Calculated properties

CoAg₂SnSe₄ (#82)
functional: HSE06 hybrid DFT
remark: not the ground state; doubtful: it includes the strain energy of another functional's geometry
formation energy: -0.4 eV/atom

ZrWMo (#107)
functional: MACE-MPA-0 (machine-learned potential)
formation energy: 0.0 eV/atom

ordered Ga₀.₅Al₀.₅P₀.₂₅Sb₀.₅As₀.₂₅ (#5)
functional: r2SCAN-L
formation energy: -0.4 eV/atom

AgCoP (#129)
functional: DFT-LDA
remark: doubtful
formation energy: -0.3 eV/atom

In5N2P3 (R3m)
functional: DFT (PBEsol)
formation energy: 0.0 eV/atom

Rb₂K₃NaO₂Te (#25)
functional: SCAN+rVV10
remark: doubtful: the cell isn't fully relaxed
formation energy: -1.2 eV/atom

Rb₂NaRhI₅Br (#8)
functional: DFT (PBEsol)
formation energy: -1.2 eV/atom

Li3Y2ScS3Te3 (P31m)
functional: r2SCAN meta-GGA
formation energy: -1.8 eV/atom

NbOI₂ (niobium oxide diiodide) (#12)
functional: MACE-MPA-0+D3(BJ) (machine-learned potential)
formation energy: -1.6 eV/atom

CuAgZnGeS₄ (#82)
functional: PBEsol+D3(BJ)
formation energy: -0.5 eV/atom

Ga₇P₃As₃Sb (#160)
functional: OFR2
remark: doubtful: it includes the strain energy of another functional's geometry
formation energy: -0.4 eV/atom

In4AsN2P (Cm)
functional: DFT-LDA
formation energy: 0.0 eV/atom

WRu₃ (#59)
functional: DFT (PBEsol)
formation energy: -0.1 eV/atom

InB3P3Sb (R3m)
functional: DFT (PBEsol)
formation energy: 0.1 eV/atom

LuAu₄In (#65)
functional: SOGGA11
formation energy: -0.5 eV/atom

BaCd₄La (#216)
functional: HSE06 hybrid DFT
formation energy: -0.3 eV/atom

LiSrCuCl₃F₃ (#1)
functional: TM
remark: not the ground state; doubtful: it includes the strain energy of another functional's geometry
formation energy: -2.1 eV/atom

ordered BaSi₀.₇₅Ge₀.₂₅O₃ (#1)
functional: DFT (PBEsol)
formation energy: -2.9 eV/atom

ScIn3Se6 (R3)
functional: r2SCAN meta-GGA
formation energy: -1.0 eV/atom

ordered Ta₀.₅Nb₀.₅Pt (#12)
functional: PET-OMAD-S (machine-learned potential)
formation energy: -0.7 eV/atom

HfMoCN (#174)
functional: HSE06 hybrid DFT
remark: doubtful: it includes the strain energy of another functional's geometry
formation energy: -0.5 eV/atom

Al₂C₃ (#12)
functional: DFT (PBEsol)
remark: doubtful: it relaxed to a cell whose proportions differ from the given one's by over 8%
formation energy: 0.6 eV/atom

ZnInAlS₄ (#82)
functional: OFR2
formation energy: -0.9 eV/atom

Rh₂AgIn (#123)
functional: PET-OMat-S (machine-learned potential)
formation energy: 0.0 eV/atom